Simulation summary

Q: What does r²SCAN+rVV10 give for the reaction Te(C2H5)2(g) → TeC2H5* + C2H5* (dissociative adsorption; TeC2H5 goes to the In atom and C2H5 to the P atom) at two bonded surface atoms (bare In and bare P) on clean InP(110) slab (cell area 1.47 nm²) (remark: charges from the smooth valence density)?
A: The total Bader charge of the atoms that came from the gas (at the transition state) is 0.09 e and the total Bader charge of the atoms that came from the gas (with the products adsorbed) is -0.68 e.

Q: What does r²SCAN-D4/SMD//B3LYP-D4 give for the aqueous cleavage of the Si-N bond of Si(NHSiH3)3-NH2 (a cluster model of silicon nitride) by water (helped by H3PO4) (3 further explicit waters, etchant at 1 mol/L, an alternative to the lowest path found, associative path) (remark: this method missed its lab check; ωB97M-V's Si-N barriers are far below those from measured etch rates)?
A: The Gibbs energy barrier at 25 °C (largest rise from the reactants or any minimum reached first) is 40.6 kJ/mol.

Q: What does PBEsol give for Zn diffusion along the Σ13 (320)[001] symmetric tilt grain boundary in fcc Cu (remark: the same calculation in r2SCAN missed its lab check)?
A: The energy of the substitutional Zn above the most stable state of Zn there is 0.00 eV, the energy of the pair of substitutional Zn and a vacancy on Cu sites above the most stable state of Zn there is 0.22 eV and the energy of the Zn interstitial or interstitialcy above the most stable state of Zn there is 0.28 eV.

Task: estimate the r²SCAN+rVV10 result for a short-circuited NiSi2(111)/Zn0.67Mg0.33O(0001)/NiSi2(111) capacitor with a wurtzite film and Si-terminated electrodes (8 cation planes thick, ordered alloy (minority cations in zigzag chains), epitaxially strained fluorite-structure NiSi2, ideally abrupt interfaces, single polar domain) (remark: this method missed its lab check; carriers spilled into the film in r2SCAN+rVV10, so barriers and fields reflect a pinned band edge, not the interface; includes any change in the interface's bonding).
Answer: change in the electron barrier on polarization switching (pointing away from the electrode minus toward it) 0.00 eV and effective screening length 0.000 Å

Q: What does PBEsol ΔSCF on r²SCAN+rVV10 geometries give for an S atom (in a molecule with no bond to the surface; bonded to 3 O and C; accepting an H bond from O) of intact adsorbed MeSO3H on Si(100)-(2×1) with every dimer capped by one OH and one H, the OH groups aligned on one side of the row (surface coverage 0.85 nm⁻²) (remark: not checked against measurements; the surface is metastable, as it has a lower form; at best metastable, as a reacted form is lower)?
A: The core-level S 2p3/2 binding-energy shift (relative to S bonded to 3 O and C in gaseous MeSO3H) is -1.38 eV.

Q: What does r²SCAN+rVV10 on r²SCAN geometries give for an additional nickel atom in the amorphous TiSi2O6 matrix (Fermi level in the centre of the gap) (remark: not checked against measurements; a learned potential made the glass)?
A: The most stable charge state is 2 e.

Q: What does RPBE ΔSCF on r²SCAN+rVV10 geometries give for a Pt atom (bonded to 4 C, and to 3 Ru of the surface) of intact adsorbed Pt(MeCp)Me3 on bare Ru(0001) (coverage 0.99 per nm²) (remark: its lab check passed, but had no case like this; partly dissociated, with a bond stretched by over 18%; its calibration, in a metal, may not carry over; at best metastable, as a reacted form is lower; less sure for a transition metal in a compound)?
A: The core-level Pt 4f7/2 binding energy (from the Fermi level, calibrated to one measured line) is 72.19 eV.

Q: What does PBE0-D3(BJ)//ωB97X-D3(BJ) give for gaseous TeCl(NEt2) (name: chloro(diethylamido)tellurium) (remark: not checked against measurements; the ion is at best metastable)?
A: The adiabatic ionization energy is 7.50 eV.

Q: What does optB88-vdW//rev-vdW-DF2 give for PF3-precovered (1.9 nm⁻²), Al-terminated RuAl(100) with adsorbed Al(CH3)3 (supercell area of 1.07 nm²) (remark: the same calculation in rev-vdW-DF2 missed its lab check on clean surfaces; an adsorbed state may be short-lived)?
A: The adsorption energy (negative if bound) is -1.77 eV and the change in adsorption energy from the clean surface (positive if weaker) is -0.30 eV.

Task: estimate the PBEsol result for the band of the O-H stretch of OH bonded to Si (one mode per cell) at the reacting site after the step Hf-O-H* + TiCl4 → Hf-O-TiCl3* + HCl (earlier: HfCl4 binds at O-H and loses Cl as HCl, then H2O replaces the grafted group's Cl with OH, releasing HCl (three times)) on hydroxylated (101) face of α-cristobalite SiO2 with 4.9 OH nm⁻² present as single silanols (1.6 nm² surface cell) (remark: not checked against measurements; the product may have lower forms; rough, from few k-points).
Answer: infrared intensity (per cell, summed over both in-plane directions) 300 km/mol

Task: estimate the r2SCAN result for a Zn atom (bonded to 4 O; 3.60 Å from the defect) at an O vacancy (charge +2; the missing O was bonded to 2 Ga and 1 Zn; nearest metals Zn at 2.8 Å, Ga at 2.9 Å, Ga at 3.0 Å, Zn at 3.0 Å and Ga at 3.3 Å) in amorphous GaZnO_x (Ga/Zn = 1/2) (remark: not checked against measurements; a learned potential made the glass; includes a lasting rearrangement of the glass; without the cell's charged background, about 0.2 eV higher per unit of positive charge; with the core hole its sign may differ).
Answer: initial-state Zn 1s binding-energy shift (relative to its element's mean in the defect-free film) 0.77 eV and initial-state Zn 1s binding-energy shift (relative to the same atom without the defect) 0.34 eV

Task: estimate the r2SCAN result for an O atom (bonded to 1 In, 1 Ga and 1 Zn; 2.81 Å from the defect) at an O vacancy holding one H (charge +1; as H on metal; the missing O was bonded to 2 Ga and 1 Zn; nearest metals Ga at 1.6 Å, Zn at 2.6 Å, Ga at 2.7 Å, Ga at 2.9 Å and Ga at 3.1 Å) in non-crystalline In–Ga–Zn oxide with [In]:[Ga]:[Zn] = 1:2:1 (remark: not checked against measurements; a learned potential made the glass; without the cell's charged background, about 0.2 eV higher per unit of positive charge; with the core hole its sign may differ).
Answer: initial-state O 1s binding-energy shift (relative to its element's mean in the defect-free film) -0.24 eV and initial-state O 1s binding-energy shift (relative to the same atom without the defect) 0.09 eV

Task: estimate the DD-r²SCAN result for a W_Hf center in hafnium dioxide (Pca21, No. 29) (spin magnetic moments of 1 and 2 μB in charge states +1 and 0, respectively) (remark: from an extrapolated curve; such barriers missed their lab check, and real ones can be far lower).
Answer: classical capture barrier from the configuration-coordinate curves (hole capture at charge 0) 2.09 eV

Task: estimate the HSE06 ΔSCF result for an O atom (bonded to 1 Si at 1.61 Å and 1 As at 1.77 Å with an angle of 150°; bonded to the added As; 1.9 Å into the amorphous SiO2 from the interface) at a Si dangling bond (backed by two O and one Si) with As in place of the Si (charge 0; 1.5 Å into the amorphous SiO2 from the interface) in a stack of SiO2-covered Si(110) (remark: atoms' shifts narrowly missed their lab check; one small model of the interface).
Answer: core-level O 1s binding-energy shift (relative to the mean line inside the amorphous SiO2 without the defect) -1.28 eV

Task: estimate the r2SCAN result for Zr_Al-Y_Al in 2H-aluminium nitride (defect charge of +1).
Answer: Bader charge of Al (one atom 3.8 Å from the defect's centre) 2.39 e, Bader charge of Al (mean over 2 atoms 4.1 Å from the defect's centre) 2.40 e, Bader charge of N (one atom 4.2 Å from the defect's centre) -2.39 e, Bader charge of Al (mean over 2 atoms 4.4 Å from the defect's centre) 2.40 e, Bader charge of Al (one atom 4.6 Å from the defect's centre) 2.40 e and Bader charge of Al (one atom 6.1 Å from the defect's centre) 2.40 e

Q: What does LC-ωPBE-D3(BJ)/SMD//B3LYP-D4 with no outer waters give for the aqueous equilibrium [Ce(SO4)(H2O)7]²⁺ + SO4²⁻ ⇌ [Ce(SO4)2(H2O)5] + 2 H2O (ligand, in any protonation state: sulfate) (remark: the same calculation in ωB97M-V/SMD missed its lab check; the method's mean absolute error on like measurements is 10.4 log units)?
A: The log10 of the binding constant at 25 °C is 17.5.